| Compound | System | Theory | Remark | Result |
|---|---|---|---|---|
| hydroxylated α-cristobalite SiO$_2$(101) (single silanols, 4.9 OH/nm²) | band of the skeletal bend at CH bonded to two C and Ru (mixed with the bend of CH bonded to two C and Ru; skeletal bend at Ru bonded to five C and two O; the higher in wavenumber of 2 such; one mode per cell) at the reacting site before the step O-Ru(C5H5)* + HCOOH → O-Ru(O2CH)* + CpH (earlier: RuCp2 binds at O-H and loses Cp as CpH), 1.6 nm² cell | rev-vdW-DF2 | such values missed their lab check in r2SCAN+rVV10 | harmonic wavenumber 799 cm-1 |
| Si(100)-(2×1) with the dangling bond of each dimer atom saturated by H | band of the symmetric C-H stretch of CH2 bonded to two C (one mode per cell) at the reacting site after the step Si-H* + Ru(EtCp)(dmpd) → Si-Ru(EtCp)* + Hdmpd (dmpd = 2,4-dimethylpentadienyl), 1.2 nm² cell | r2SCAN+rVV10 | the product may have lower forms | harmonic wavenumber 2979 cm-1; Morse-corrected vibrational frequency 2844 cm-1; harmonic wavenumber ν̃ of the deuterated analogue (D instead of H) 2170 cm-1 |